Formula  System  Theory  Remark  Result
elementary step Al(CH2CHCH2)* + * → Al* + CH2CHCH2* on NiAl(110) (Al/Ni termination)  -  harmonic transition-state theory on rev-vdW-DF2  this method missed its lab check on barriers; the saddle has no imaginary mode on a rigid slab  base-10 logarithm of the forward reaction rate constant in s⁻¹ at 200 °C 0.0; base-10 logarithm of the forward reaction rate constant in s⁻¹ at 300 °C 2.0; base-10 logarithm of the forward reaction rate constant in s⁻¹ at 400 °C 3.5; log10 of the site-normalized backward rate constant in s⁻¹ at unit coverages, 300 °C 9.4
dissociation of adsorbed AlI into adsorbed Al and I on Mo(110)  -  harmonic transition-state theory on r2SCAN+rVV10//rev-vdW-DF2  the same calculation in rev-vdW-DF2 missed its lab check on barriers  base-10 logarithm of the forward reaction rate constant in s⁻¹ at 200 °C 12.1; base-10 logarithm of the forward reaction rate constant in s⁻¹ at 300 °C 12.1; base-10 logarithm of the forward reaction rate constant in s⁻¹ at 400 °C 12.1; log10 of the site-normalized backward rate constant in s⁻¹ at unit coverages, 300 °C 7.8; log10 of the fraction of gas-phase collisions with the surface that lead to reaction at 300 °C 0.0
reaction chd* → cyclo[CH2CHCHCHCHCH]* + H* on Ir(111) precovered with 11.6 F per nm²  1.03 nm² cell, chd: 1,3-cyclohexadiene  harmonic transition-state theory on rev-vdW-DF2  this method missed its lab check on clean surfaces' barriers; may be too fast, as any rise to the separated fragments isn't counted  base-10 logarithm of the forward reaction rate constant in s⁻¹ at 200 °C 9.6; base-10 logarithm of the forward reaction rate constant in s⁻¹ at 300 °C 10.2; base-10 logarithm of the forward reaction rate constant in s⁻¹ at 400 °C 10.7
N2H4(ads) → NH2NH(ads) + H(ads) on the Rh(211) surface  -  harmonic transition-state theory on RPBE//rev-vdW-DF2  -  base-10 logarithm of the forward reaction rate constant in s⁻¹ at 200 °C 6.2; base-10 logarithm of the forward reaction rate constant in s⁻¹ at 300 °C 7.4; base-10 logarithm of the forward reaction rate constant in s⁻¹ at 400 °C 8.3; log10 of the site-normalized backward rate constant in s⁻¹ at unit coverages, 300 °C 4.8; log10 of the fraction of gas-phase collisions with the surface that lead to reaction at 300 °C -1.9
reaction Ru(chd)(CO)3* → Ru(CO)3* + chd* on Ru(0001) precovered with 7.5 H per nm²  1.59 nm² cell, chd: 1,3-cyclohexadiene  harmonic transition-state theory on optB88-vdW//rev-vdW-DF2  the same calculation in rev-vdW-DF2 missed its lab check on clean surfaces' barriers; DFT didn't follow the whole path; may be too fast, as any rise to the separated fragments isn't counted  base-10 logarithm of the forward reaction rate constant in s⁻¹ at 200 °C -0.6; base-10 logarithm of the forward reaction rate constant in s⁻¹ at 300 °C 2.2; base-10 logarithm of the forward reaction rate constant in s⁻¹ at 400 °C 4.1; log10 of the unblocked reaction probability per gas-surface encounter at 300 °C (no blocking by the layer) 0.0
SiHF3(ads) → SiF3(ads) + H(ads) on NiSi(111) with mixed Ni/Si termination  -  harmonic transition-state theory on r2SCAN+rVV10//rev-vdW-DF2  the same calculation in rev-vdW-DF2 missed its lab check on barriers  base-10 logarithm of the forward reaction rate constant in s⁻¹ at 200 °C 8.5; base-10 logarithm of the forward reaction rate constant in s⁻¹ at 300 °C 9.0; base-10 logarithm of the forward reaction rate constant in s⁻¹ at 400 °C 9.4; log10 of the site-normalized backward rate constant in s⁻¹ at unit coverages, 300 °C -1.9; log10 of the fraction of gas-phase collisions with the surface that lead to reaction at 300 °C -3.9
SiI2N(CH3)2* → N(CH3)2* + SiI2* on Si-terminated C54-TiSi2(111)  -  harmonic transition-state theory on RPBE//rev-vdW-DF2  -  base-10 logarithm of the forward reaction rate constant in s⁻¹ at 200 °C 9.1; base-10 logarithm of the forward reaction rate constant in s⁻¹ at 300 °C 9.9; base-10 logarithm of the forward reaction rate constant in s⁻¹ at 400 °C 10.5; log10 of the site-normalized backward rate constant in s⁻¹ at unit coverages, 300 °C 10.8
CH2NH2(ads) → CHNH2(ads) + H(ads) on the Ni(111) surface  -  harmonic transition-state theory on RPBE//rev-vdW-DF2  -  base-10 logarithm of the forward reaction rate constant in s⁻¹ at 200 °C 6.3; base-10 logarithm of the forward reaction rate constant in s⁻¹ at 300 °C 7.5; base-10 logarithm of the forward reaction rate constant in s⁻¹ at 400 °C 8.3; log10 of the site-normalized backward rate constant in s⁻¹ at unit coverages, 300 °C 7.9
surface reaction CH3CH_ads → CH3_ads + CH_ads at the N/Ti-terminated (100) surface of TiN  -  harmonic transition-state theory on RPBE//rev-vdW-DF2  -  base-10 logarithm of the forward reaction rate constant in s⁻¹ at 200 °C -0.4; base-10 logarithm of the forward reaction rate constant in s⁻¹ at 300 °C 2.0; base-10 logarithm of the forward reaction rate constant in s⁻¹ at 400 °C 3.8; log10 of the site-normalized backward rate constant in s⁻¹ at unit coverages, 300 °C 4.5
SiHI(ads) → SiH(ads) + I(ads) on CoSi(100) with mixed Co/Si termination  -  harmonic transition-state theory on r2SCAN+rVV10//rev-vdW-DF2  the same calculation in rev-vdW-DF2 missed its lab check on barriers; a bond is so stretched that an adsorbate may be little more than its pieces; the slab's lower magnetic state isn't used  base-10 logarithm of the forward reaction rate constant in s⁻¹ at 200 °C 9.5; base-10 logarithm of the forward reaction rate constant in s⁻¹ at 300 °C 9.9; base-10 logarithm of the forward reaction rate constant in s⁻¹ at 400 °C 10.2
SiHOH(a) → OH(a) + SiH(a) at the Si-terminated WSi2(112) surface, tetragonal polymorph  -  harmonic transition-state theory on RPBE//rev-vdW-DF2  -  base-10 logarithm of the forward reaction rate constant in s⁻¹ at 200 °C 8.2; base-10 logarithm of the forward reaction rate constant in s⁻¹ at 300 °C 9.0; base-10 logarithm of the forward reaction rate constant in s⁻¹ at 400 °C 9.5
scission of surface-bound H2 to 2 surface-bound H atoms on the Al/Sc termination of Al3Sc(111)  -  harmonic transition-state theory on rev-vdW-DF2  this method missed its lab check on barriers; DFT didn't follow the whole path  base-10 logarithm of the forward reaction rate constant in s⁻¹ at 200 °C 8.2; base-10 logarithm of the forward reaction rate constant in s⁻¹ at 300 °C 8.9; base-10 logarithm of the forward reaction rate constant in s⁻¹ at 400 °C 9.3; log10 of the site-normalized backward rate constant in s⁻¹ at unit coverages, 300 °C 4.3; log10 of the fraction of gas-phase collisions with the surface that lead to reaction at 300 °C -3.2
conversion of adsorbed AlH(CH3)2 and adsorbed TiCl4 into adsorbed AlH(CH3)2Cl and adsorbed TiCl3 on Al-terminated Al3Ti(110)  -  harmonic transition-state theory on RPBE//rev-vdW-DF2  the program warned about an electronic state  200 °C forward rate constant per site at unit coverages, log10(k/s⁻¹) 7.2; 300 °C forward rate constant per site at unit coverages, log10(k/s⁻¹) 8.4; 400 °C forward rate constant per site at unit coverages, log10(k/s⁻¹) 9.1; log10 of the site-normalized backward rate constant in s⁻¹ at unit coverages, 300 °C 10.3
the reaction C2H5* → CH3CH* + H* on Al/Ir-terminated IrAl(110)  -  harmonic transition-state theory on rev-vdW-DF2  this method missed its lab check on barriers  base-10 logarithm of the forward reaction rate constant in s⁻¹ at 200 °C 9.0; base-10 logarithm of the forward reaction rate constant in s⁻¹ at 300 °C 9.6; base-10 logarithm of the forward reaction rate constant in s⁻¹ at 400 °C 10.1; log10 of the site-normalized backward rate constant in s⁻¹ at unit coverages, 300 °C 7.7
surface step MoO2Br2* + SiI3* → MoO2Br* + SiBrI3* on the silicon-terminated (112) face of tetragonal MoSi2  -  harmonic transition-state theory on RPBE//rev-vdW-DF2  further bonds break past the saddle  200 °C forward rate constant per site at unit coverages, log10(k/s⁻¹) 5.5; 300 °C forward rate constant per site at unit coverages, log10(k/s⁻¹) 6.7; 400 °C forward rate constant per site at unit coverages, log10(k/s⁻¹) 7.6
bond scission of adsorbed Ta(CO)4 that gives Ta(CO)3* and CO* on the Si-terminated (10-12) surface of TaSi2  -  harmonic transition-state theory on r2SCAN+rVV10//rev-vdW-DF2  the same calculation in rev-vdW-DF2 missed its lab check on barriers; the surface itself rearranges; the barrier may be too low, as DFT didn't follow the whole path  base-10 logarithm of the forward reaction rate constant in s⁻¹ at 200 °C 9.3; base-10 logarithm of the forward reaction rate constant in s⁻¹ at 300 °C 10.0; base-10 logarithm of the forward reaction rate constant in s⁻¹ at 400 °C 10.5
loss of one I atom from adsorbed MoOI to the surface, forming MoO* and I*, on Si-terminated Mo3Si(110)  -  harmonic transition-state theory on r2SCAN+rVV10//rev-vdW-DF2  the same calculation in rev-vdW-DF2 missed its lab check on barriers  base-10 logarithm of the forward reaction rate constant in s⁻¹ at 200 °C 5.0; base-10 logarithm of the forward reaction rate constant in s⁻¹ at 300 °C 6.3; base-10 logarithm of the forward reaction rate constant in s⁻¹ at 400 °C 7.2; log10 of the site-normalized backward rate constant in s⁻¹ at unit coverages, 300 °C 12.2